Simulation summary

Au (space group #225), hop of a single Ir impurity into an adjacent Au vacancy, jump distance 2.92 Å, fractional displacement (0, 0.5, 0.5) by PBEsol + a wind-force scattering model (remark: the same calculation in r2SCAN missed its lab check; may depend on the cell's size) => electromigration wind-force coefficient K, Z*_wind × ρ, with j parallel to the jump vector (negative = force in the direction of electron flow) -369 μΩ-cm